DFT results

crystal & symmetry & method & density [g/cm3] & energy above the lowest-energy combination of other phases [meV atom⁻¹] & cohesion energy [eV per atom] & experiment \\
\hline
O1 V1 & Pbcm & r²SCAN & 5.74 & 46 & 5.97 & O1 V1 (Fm-3m): cohesive energy 1195 kJ/mol, or 6.193 eV per atom (heats of formation); O1 V1 (cubic, defect NaCl type, Fm-3m): density 5.76 g/cm³ \\
Co3 Li3 Ni6 Sn8 Ti8 & R3m & r²SCAN+rVV10 & 7.33 & 52 & 4.64 & - \\